Calculated properties

non-crystalline InGaZnO₄, one Kr atom, at one cell's bottleneck, in a ring of 3 Ga, 2 In, 1 Zn and 6 O atoms, centred 0.95 Å from the nearest atom of the undisturbed glass, closest contact Kr to Zn 2.45 Å
functional: rev-vdW-DF2 on r2SCAN+rVV10 geometries
remark: not checked against measurements; a learned potential made the glass; bonds of the glass change; one of the path's saddles is unconfirmed, so the barrier may be too low; a lower path may be missing
activation energy of permeability (peak of the lowest-barrier path across the glass, gas-phase reference): 4.53 eV

a Si dangling bond (backed by two C and one O) near the interface of SiO2 on 3C-SiC(001), 0.8 Å into the 3C-SiC from interface 1, total charge 0, reaction: Si• + H2O → Si-OH + H
functional: HSE06 + transition-state theory with a kT/h prefactor
remark: one path at one site in one model; the bonds that change differ from those named; a higher saddle may be missing; not checked against measurements
lg(kf/s⁻¹), ZPE-corrected, at 125 °C: -15.1
lg(kf/s⁻¹), ZPE-corrected, at 400 °C: -3.4

wurtzite ZnO [P63mc], Te on O's site, in its lowest form at each charge
functional: DD-r2SCAN
remark: not checked against measurements
relaxation volume in charge state 0: 21.1 Å³
slope of the defect formation energy versus biaxial strain in the (001) plane (tensile positive) for charge state 0: -203 meV/%
dE_f/dε (uniaxial stress ∥ [100], tensile ε > 0, q = 0): -56 meV/%

hydrogen-terminated (001) surface of In₀.₅Ga₀.₅P with 2×2 periodicity, reaction Zn(C2H5)2(g) + H* → ZnC2H5* + C2H6(g) (exchange with a surface group; the molecule's C atom bonds to the surface group's H atom, and the rest of the molecule stays on the surface) at a surface P atom, single H on every dimer, 1.28 nm² surface cell
functional: RPBE//r2SCAN+rVV10
remark: not checked against measurements; one random arrangement of the alloy
initial-state adsorption energy ΔE_ads (negative if energetically favourable): 0.39 eV
E_rxn (non-interacting reactants to non-interacting products): -0.76 eV
energy change on going from infinitely separated reactants to surface-bound products, before any desorb: -0.55 eV
desorption energy E_des of the gaseous product: -0.21 eV

B at the Σ19 (116)[1-10] symmetric tilt grain boundary in bcc W, one solute atom per 0.62 nm²
functional: PBEsol
remark: only its sign in r2SCAN was checked against measurements
Rice-Wang change in work of separation per solute atom, solute at its most stable site on either fracture surface (negative if embrittling): 0.15 eV

Ti2N [P42/mnm], B migration by the interstitial mechanism, in the fastest direction, along [001], under 1 bar each of B2H6 and H2, as if the solution stayed dilute and no compound formed
functional: PBEsol + harmonic transition-state theory on rescaled r2SCAN geometries and vibrations
remark: not checked against measurements; one saddle of the network is mostly a move of host atoms, with an assumed prefactor; beyond the dilute limit, so only a formal value
log10 permeability in atoms/(m·s) at 100 °C: 14.2
log10 permeability in atoms/(m·s) at 400 °C: 20.0
log10 permeability in atoms/(m·s) at 800 °C: 22.8

β-silicon nitride, vanadium substituting for Si, q = -1, 2 unpaired spins
functional: HSE06 (partly with r2SCAN force constants) + T-matrix
remark: not checked against measurements; the defect's scattering is probably a little low; a charged defect's resonance can depend on the cell's size; leaves out scattering by the defect's spin or reorientation; this method makes the pure crystal's conductivity far too high
frequency of the lowest phonon-scattering resonance, sharp or broad, determined from scattering phase shifts: 4.9 THz

clean Al(111), band of the symmetric C-H stretch of CH3 bonded to Si (2 modes per cell) at the reacting site after the step SiMe3* → SiMe2* + Me* (earlier: SiMe3(NMe2) dissociates at its bond to NMe2), computational cell 1.1 nm² in area
functional: rev-vdW-DF2
remark: such values missed their lab check in r2SCAN+rVV10; the product may have lower forms
ω_harm (intensity-weighted mean): 2905 cm⁻¹

Ta(CH₃O)₅(NH₃)* isomerization to Ta(CH₃OH)(CH₃O)₄(NH₂)* on ε-TaN(10-11) (N termination)
functional: harmonic transition-state theory on rev-vdW-DF2
remark: this method missed its lab check on barriers; the barrier may be too low, as DFT didn't follow the whole path; a much lower path may exist
log10(k1/s⁻¹), forward step, T = 200 °C: -5.7
log10(k1/s⁻¹), forward step, T = 300 °C: -2.4
log10(k1/s⁻¹), forward step, T = 400 °C: -0.2
log10 of the reverse rate coefficient in s⁻¹ at 300 °C: 2.4

Si₃H₈(ads) → SiH₃SiH₂SiH₂(ads) + H(ads) on WSi₂(112) (tetragonal, Si termination, F precoverage 14.5 nm⁻²), slab area 1.24 × 10⁻¹⁴ cm² per cell
functional: rev-vdW-DF2
remark: this method missed its lab check on clean surfaces' barriers; the layer has a lower arrangement that the search missed; the surface itself rearranges; counts from the reactant's rearranged layer; the top may be too high, as its layer is in a higher form than the reactant's; may include a further rebuilding of the surface; it binds differently on the clean surface
transition-state destabilisation relative to the clean surface, both energies referenced to the gas (positive = less stable): 1.56 eV

interstitial O near the interface of amorphous Al2O3 on monolayer MoS2, 5.5 Å into the amorphous Al2O3 from interface 1, bonded to 2 Al + 1 O at charge +1, bonded to 3 Al at charge -2
functional: HSE06+D3(BJ)
remark: one site in one model; its depth differs with its charge; this method missed its lab check
spacing of the (q/q−1) and (q+1/q) charge transition levels, U_eff = ε(q/q−1) − ε(q+1/q), at q = 0: 1.12 eV

gaseous Si(NMe2)3(OMe), name: tris(dimethylamino)(methoxy)silane
functional: binary-encounter-Bethe (BEB) theory on G0W0 levels//ωB97X-D3(BJ)
remark: this method missed its lab check
σ_max (total electron-impact ionization): 34.0 Å²

diamond cubic silicon, (Ge_Si–Clᵢ) defect complex, net spin moment: 0 μB for charge +1, 1 μB for charge 0
functional: HISS
remark: the pair isn't bound at some charges
ΔQ in the one-dimensional configuration coordinate diagram (+1/0): 3.84 amu^½ Å
ΔR_max between charge states +1 and 0: 0.54 Å

hydroxylated (-111) surface of monoclinic HfO₂ with 2.3 terminal OH/nm² and 2.3 bridging OH/nm², band of the bend of OH bonded to two Hf (mixed with the bend of SiH bonded to Hf and two O; the 2nd highest in wavenumber of 4 such; one mode per cell) at the reacting site after the step O-H* + SiH3(NSi2H6) → O-SiH3* + disilazane, computational cell 1.3 nm² in area
functional: rev-vdW-DF2
remark: not checked against measurements; the product may have lower forms
infrared intensity per cell for polarization perpendicular to the surface: 2.2 km/mol

amorphous Ga₂O₃ (a-Ga₂O₃), Ga atom (neighbours O at 1.82, 1.85, 1.85 and 1.91 Å; nearest metal Ga at 2.87 Å; 2.93 Å from the defect) at an O vacancy (charge +2; the missing O was bonded to 2 Ga; nearest metals Ga at 2.5 Å, Ga at 2.9 Å, Ga at 3.2 Å, Ga at 3.4 Å and Ga at 3.6 Å)
functional: r2SCAN
remark: not checked against measurements; a learned potential made the glass; includes a lasting rearrangement of the glass; without the cell's charged background, about 0.2 eV higher per unit of positive charge; with the core hole its sign may differ
initial-state chemical shift of the Ga 1s binding energy from its mean in the defect-free film: 0.70 eV
initial-state Ga 1s core-level shift (CLS) from the same atom's binding energy in the pristine structure: 0.83 eV

the reaction 5 TiCl4(g) + 13 SiH3CH3(g) → Ti5Si3(s) + 10 SiCl2(g) + 13 H2(g) + 13 CH4(g)
functional: r2SCAN+rVV10//rev-vdW-DF2
remark: this method missed its lab check, putting depositions too far uphill
reaction energy (electronic): 15.53 eV
ΔrG at 200 °C, pi = 1 bar for every gas: 4.99 eV
ΔrG at 300 °C, pi = 1 bar for every gas: 2.87 eV
ΔrG at 400 °C, pi = 1 bar for every gas: 0.74 eV